Simulation summary

When In3P2Sb (space group I-4m2) is calculated with DFT (PBEsol), the elastic stiffness c44 is 33.50 GPa, the ν_H is 0.300, the polycrystalline longitudinal sound velocity is 4.201 km/s, the v_t (polycrystal) is 2.245 km/s and the Debye temperature from elastic constants is 245.2 K.
We ran MACE-MPA-0 (machine-learned potential) on CoCu (space group No. 187) and found that its elastic stiffness c44 is 46.97 GPa, its ν_H is 0.337, its polycrystalline longitudinal sound velocity is 5.210 km/s, its v_t (polycrystal) is 2.581 km/s and its Debye temperature from elastic constants is 382.8 K.
When Mn2Co3Ni3 (space group No. 115) is calculated with PET-OMat-S (machine-learned potential), the elastic stiffness c44 is 132.8 GPa.
When NdMn6Si6 (space group No. 191) is calculated with MACE-MPA-0 (machine-learned potential), the elastic stiffness c44 is 86.38 GPa, the max. Γ phonon freq. (computed cell) is 457.9 1/cm, the ν_H is 0.244, the polycrystalline longitudinal sound velocity is 6.138 km/s, the v_t (polycrystal) is 3.573 km/s and the Debye temperature from elastic constants is 495.0 K.
We ran PBE+D3(BJ) on NbMoSe2Te2 (space group No. 187) and found that its elastic stiffness c44 is 23.96 GPa and its ν_H is 0.241.
When Ru2Rh3Co3 (space group No. 156) is calculated with PET-OMat-S (machine-learned potential), the elastic stiffness c44 is 97.21 GPa and the ν_H is 0.241.
We ran PET-OMat-S (machine-learned potential) on Mn2PdNi (space group No. 123) and found that its elastic stiffness c44 is 86.55 GPa, its ν_H is 0.338, its polycrystalline longitudinal sound velocity is 4.835 km/s, its v_t (polycrystal) is 2.394 km/s and its Debye temperature from elastic constants is 334.7 K.
We ran PET-OMAD-S+D3(BJ) (machine-learned potential) on GaAlNP (space group No. 156) and found that its elastic stiffness c44 is 44.34 GPa, its ν_H is 0.311, its empirical Vickers hardness estimate is 7.856 GPa, its polycrystalline longitudinal sound velocity is 6.872 km/s, its v_t (polycrystal) is 3.599 km/s and its Debye temperature from elastic constants is 489.9 K.
As measured, Ta2N (phase not stated) has a Debye temperature of 231 K. We ran PET-MAD-S 1.6 (machine-learned potential) on ditantalum nitride (space group No. 162) and found that its elastic stiffness c44 is 146.0 GPa, its ν_H is 0.296, its polycrystalline longitudinal sound velocity is 5.014 km/s, its v_t (polycrystal) is 2.701 km/s and its Debye temperature from elastic constants is 378.4 K.
We ran MACE-MPA-0 (machine-learned potential) on MgScGaO4 (space group No. 160) and found that its elastic stiffness c44 is 68.95 GPa, its ν_H is 0.318, its polycrystalline longitudinal sound velocity is 7.570 km/s, its v_t (polycrystal) is 3.911 km/s and its Debye temperature from elastic constants is 575.8 K.
When GaAlSb2 (space group No. 115) is calculated with DFT-LDA, the elastic stiffness c44 is 41.69 GPa, the ν_H is 0.253, the polycrystalline longitudinal sound velocity is 4.480 km/s, the v_t (polycrystal) is 2.575 km/s and the Debye temperature from elastic constants is 280.1 K.
We ran DFT (PBEsol) on La2MnGa6 (space group No. 225) and found that its elastic stiffness c44 is 36.12 GPa and its maximum spin magnetic moment on a single atom is 2.453 μ_B.